Simulation summary

compound & case & functional & remark & result \\
\hline
amorphous InGaZnO$_{4}$ generated with a cooling rate of 3 K/ps & Zn atom (bonded to 4 O; 3.96 Å from the defect) at an O vacancy holding one H (charge -1; as H on metal; the missing O was bonded to 2 In, 1 Ga and 1 Zn; nearest metals Zn at 1.7 Å, Ga at 1.7 Å, In at 2.0 Å, In at 2.3 Å and Zn at 3.2 Å) & LAK on r²SCAN geometries & such values missed their lab check; a learned potential made the glass; it may ionize in a larger cell; metals trap two of the electrons, and in HSE06 such forms are almost never as stable as charge +1 & C_Q(⁶⁷Zn) -20.9 MHz \\
SiCl$_{2}$/a-Al$_{2}$O$_{3}$ with 7.2 surface OH groups per nm² & coverage 0.90 per nm², reacted: SiOHCl2 (with OH from the surface, on Al) & ωB97M-V//r²SCAN+rVV10 & not checked against measurements; one small patch, and a learned potential made the glass; the surface is metastable, as it has a lower form; other products may be lower & adsorption energy of the reacted state relative to the gas-phase molecule (negative if exothermic) -1.84 eV \\